| Formula | Case | Method | Remark | Result |
|---|---|---|---|---|
| amorphous In-Ga-Zn-O (In:Ga:Zn = 2:1:2) | O atom (bonded to 2 In, 1 Ga and 1 Zn; 2.57 Å from the defect) at interstitial H (charge -1; as H on metal; nearest metals Zn at 1.6 Å, Ga at 1.8 Å, In at 3.0 Å, Zn at 3.5 Å and In at 3.5 Å) | LAK on r²SCAN geometries | such values missed their lab check; a learned potential made the glass; usually not the lowest form at this charge; includes a lasting rearrangement of the glass | quadrupole coupling C_Q of ¹⁷O 2.58 MHz |
| InGaZnO4 (amorphous, quench rate = 270 K/ps) | O atom (bonded to 1 In and 2 Ga; 3.17 Å from the defect) at an O vacancy holding one H (charge -1; as H on metal; the missing O was bonded to 2 In and 1 Ga; nearest metals In at 1.8 Å, Ga at 2.1 Å, In at 2.4 Å, In at 3.5 Å and Ga at 3.5 Å) | HSE06 on r²SCAN geometries | such values missed their lab check; a learned potential made the glass; it may ionize in a larger cell; metals trap two of the electrons, and in HSE06 such forms are almost never as stable as charge +1 | quadrupole coupling C_Q of ¹⁷O 5.33 MHz |
| amorphous In-Ga-Zn-O (In:Ga:Zn = 2:1:1) | O atom (bonded to 1 In, 1 Ga and 1 Zn; 2.72 Å from the defect) at an O vacancy (charge +2; the missing O was bonded to 3 In and 1 Zn; nearest metals In at 2.1 Å, In at 2.4 Å, Zn at 2.5 Å, In at 2.8 Å and Zn at 3.1 Å) | LAK on r²SCAN geometries | such values missed their lab check; a learned potential made the glass; includes a lasting rearrangement of the glass | quadrupole coupling C_Q of ¹⁷O 4.77 MHz |
| amorphous indium gallium oxide with an atomic In:Ga ratio of 3:1 | O atom (bonded to 2 In and 2 Ga; to 2 In and 1 Ga without the defect; 2.51 Å from the defect) at an O vacancy holding two H (charge 0; as two H on metals; the missing O was bonded to 1 In and 2 Ga; nearest metals Ga at 1.9 Å, Ga at 2.0 Å, In at 2.3 Å, In at 3.2 Å and Ga at 3.2 Å) | r2SCAN | such values missed their lab check; a learned potential made the glass | quadrupole coupling C_Q of ¹⁷O 2.86 MHz; field-gradient asymmetry η 0.60 |
| amorphous In-Ga-Zn-O (In:Ga:Zn = 1:1:4) | O atom (bonded to 1 In, 1 Ga and 1 Zn at 1.88 to 2.06 Å), no defects, quench #1 | r2SCAN | such values missed their lab check; a learned potential made the glass | quadrupole coupling C_Q of ¹⁷O 4.99 MHz; field-gradient asymmetry η 0.38 |
| amorphous In-Ga-Zn oxide (In:Ga:Zn = 3:2:1) | O atom (bonded to 1 In, 1 Ga and 2 Zn; 2.38 Å from the defect) at interstitial H (charge -1; as H on metal; nearest metals Zn at 1.8 Å, In at 1.9 Å, Ga at 2.9 Å, Zn at 3.1 Å and In at 3.1 Å) | LAK on r²SCAN geometries | such values missed their lab check; a learned potential made the glass; usually not the lowest form at this charge | quadrupole coupling C_Q of ¹⁷O -2.96 MHz |
| amorphous In-Ga-Zn-O (In:Ga:Zn = 3:1:2) | O atom (bonded to 1 In, 1 Ga and 1 Zn at 1.84 to 2.32 Å), no defects, quench #4 | LAK on r²SCAN geometries | such values missed their lab check; a learned potential made the glass | quadrupole coupling C_Q of ¹⁷O -3.31 MHz |
| amorphous indium gallium oxide with an atomic In:Ga ratio of 1:1 | O atom (bonded to 2 In and 1 Ga; 2.74 Å from the defect) at interstitial H (charge -1; as a hydroxyl; nearest metals Ga at 2.3 Å, In at 2.5 Å, In at 2.7 Å, In at 2.7 Å and In at 2.9 Å) | r2SCAN | such values missed their lab check; a learned potential made the glass; metals trap two of the electrons, and in HSE06 such forms are almost never as stable as charge +1 | quadrupole coupling C_Q of ¹⁷O 5.66 MHz; field-gradient asymmetry η 0.81 |
| amorphous In-Ga-Zn-O (In:Ga:Zn = 1:3:2) | O atom (bonded to 3 Ga and 1 Zn; 2.71 Å from the defect) at an O vacancy (charge +2; the missing O was bonded to 1 In, 1 Ga and 1 Zn; nearest metals Zn at 1.7 Å, Ga at 2.0 Å, In at 2.3 Å, Ga at 2.6 Å and Ga at 2.8 Å) | LAK on r²SCAN geometries | such values missed their lab check; a learned potential made the glass | quadrupole coupling C_Q of ¹⁷O 2.67 MHz |
| amorphous In-Ga-Zn-O (In:Ga:Zn = 5:1:6) | O atom (bonded to 3 In and 1 Zn; 3.82 Å from the defect) at interstitial H (charge -1; as H on metal; nearest metals In at 1.8 Å, Zn at 2.2 Å, Zn at 2.5 Å, Zn at 3.2 Å and In at 3.3 Å) | HSE06 on r²SCAN geometries | such values missed their lab check; a learned potential made the glass; usually not the lowest form at this charge | quadrupole coupling C_Q of ¹⁷O -1.92 MHz |
| amorphous In-Ga-Zn-O (In:Ga:Zn = 1:1:2) | O atom (neighbours Zn at 1.90 Å (which has 4 O), Zn at 2.17 Å (5 O), In at 2.20 Å (4 O), In at 2.34 Å (6 O); 2.48 Å from the defect) at interstitial H (charge -1; as H on metal; nearest metals Zn at 1.8 Å, In at 1.9 Å, Zn at 2.9 Å, Ga at 3.0 Å and Zn at 3.2 Å) | r2SCAN | such values missed their lab check; a learned potential made the glass; usually not the lowest form at this charge | quadrupole coupling C_Q of ¹⁷O 2.91 MHz; field-gradient asymmetry η 0.22 |
| amorphous gallium zinc oxide with an atomic Ga:Zn ratio of 2:1 | O atom (bonded to 1 Ga and 2 Zn; 3.16 Å from the defect) at an O vacancy holding one H (charge +1; as H on metal; the missing O was bonded to 3 Ga; nearest metals Ga at 1.8 Å, Ga at 2.0 Å, Ga at 2.3 Å, Zn at 3.2 Å and Ga at 3.3 Å) | HSE06 on r²SCAN geometries | such values missed their lab check; a learned potential made the glass | quadrupole coupling C_Q of ¹⁷O -4.25 MHz |
| amorphous In-Ga-Zn oxide (In:Ga:Zn = 1:4:1) | O atom (bonded to 4 Ga; 3.23 Å from the defect) at an O vacancy (charge 0; the missing O was bonded to 3 Ga; nearest metals Ga at 1.5 Å, Ga at 1.7 Å, Ga at 2.3 Å, Ga at 3.1 Å and Zn at 3.1 Å) | HSE06 on r²SCAN geometries | such values missed their lab check; a learned potential made the glass | quadrupole coupling C_Q of ¹⁷O -3.19 MHz |
| amorphous In-Ga-Zn-O (In:Ga:Zn = 4:2:3) | O atom (bonded to 3 In and 1 Ga; 2.98 Å from the defect) at an O vacancy (charge 0; the missing O was bonded to 1 In and 2 Ga; nearest metals Ga at 1.5 Å, In at 1.7 Å, Ga at 2.9 Å, In at 3.0 Å and Zn at 3.2 Å) | r2SCAN | such values missed their lab check; a learned potential made the glass | quadrupole coupling C_Q of ¹⁷O 1.58 MHz; field-gradient asymmetry η 0.74 |
| amorphous indium gallium oxide with an atomic In:Ga ratio of 2:1 | O atom (bonded to 3 In and 1 Ga; 2.35 Å from the defect) at an O vacancy (charge +2; the missing O was bonded to 3 In and 1 Ga; nearest metals In at 2.1 Å, Ga at 2.1 Å, In at 2.4 Å, In at 2.7 Å and Ga at 3.1 Å) | LAK on r²SCAN geometries | such values missed their lab check; a learned potential made the glass | quadrupole coupling C_Q of ¹⁷O -3.06 MHz |
| amorphous In-Zn oxide (In:Zn = 1:1) | O atom (bonded to 2 In and 2 Zn; 3.62 Å from the defect) at an O vacancy holding two H (charge +2; as one H on metal and a hydroxyl; the missing O was bonded to 4 In; nearest metals In at 1.9 Å, In at 2.2 Å, In at 2.3 Å, In at 2.3 Å and Zn at 3.5 Å) | HSE06 on r²SCAN geometries | such values missed their lab check; a learned potential made the glass | quadrupole coupling C_Q of ¹⁷O -4.73 MHz |